Simulation summary

With DFT (r2SCAN), we obtain for rhombohedral Ca2EuNbO6 (space group R3, no. 146) a shear modulus of 57 GPa and a Young's modulus of 148 GPa.
With DFT (r2SCAN), we obtain for Heusler Ni2TiGa (space group Fm-3m) a shear modulus of 56 GPa and a Young's modulus of 153 GPa.
With DFT (PBE), we obtain for hexagonal B4S3Ti5 (space group P-6m2, no. 187) a shear modulus of 166 GPa and a Young's modulus of 385 GPa.
With r2SCAN+rVV10, we obtain for rhombohedral As2GeNiO6 (space group R3, no. 146) a shear modulus of 31 GPa and a Young's modulus of 78 GPa.
With r2SCAN+rVV10, we obtain for cubic CsHg3Pt (space group Pm-3m, no. 221) a shear modulus of 17 GPa and a Young's modulus of 47 GPa.
Calculations on tetragonal BaC2Ni (space group P4/nmm, no. 129) with DFT (r2SCAN) yield a shear modulus of 23 GPa and a Young's modulus of 61 GPa.
With r2SCAN+rVV10, we obtain for La3GaBr3 (space group Pm-3m) a shear modulus of 26 GPa and a Young's modulus of 67 GPa.
With DFT (PBE), we obtain for tetragonal BC2Sc2 (space group I4/mmm, no. 139) a shear modulus of 71.7 GPa and a Young's modulus of 183 GPa.
With DFT (r2SCAN), we obtain for bcc elemental chromium a shear modulus of 122 GPa and a Young's modulus of 266 GPa. In experiments on it, the shear modulus is 115.4 GPa and the Young's modulus is 279 GPa (300 K, bulk).
With DFT (r2SCAN), we obtain for NiBe3 (space group Fm-3m) a shear modulus of 87 GPa and a Young's modulus of 221 GPa.
Calculations on hexagonal Ge3Sm2Zn6 (space group P-62m, no. 189) with DFT (PBE) yield a shear modulus of 50.2 GPa and a Young's modulus of 124 GPa.
With DFT (r2SCAN), we obtain for cubic CdNTh3 (space group Pm-3m, no. 221) a shear modulus of 47 GPa and a Young's modulus of 120 GPa.